GeTiO4 in Cmmm, No. 65, cell parameters taken from GeSiO4; LDA; theoretical Eg^dir: 1.424 eV
gallium lutetium oxide GaLuO3 in Cm, No. 8; PBE+D3 (remark: doubtful: the cells may differ in a second way, such as a distortion that only some of them made, so their differences needn't come from the stated change); theoretical Eg^dir: 2.700 eV
WMoTe4 in P-6m2; LDA; theoretical Eg^dir: 1.014 eV
BiAlO3 in P63/mmc; GW (G0W0 from PBEsol); theoretical Eg^dir: 2.516 eV
indium aluminum oxide InAlO3 in P63/mmc, No. 194, (0001) plane strained biaxially by +2%; LDA; theoretical Eg^dir: 2.411 eV
Li4SrSe2I2 in P4/mmm, No. 123; mBJ; theoretical Eg^dir: 2.934 eV
Mg2As2O7 in C2/m, No. 12, cell parameters taken from Cd2As2O7; PBE; theoretical Eg^dir: 2.308 eV
Rb2SBr3I3 in R3m, No. 160, applied [0001]–[1-100] shear of +1.5%; GLLB-SC; theoretical Eg^dir: 1.695 eV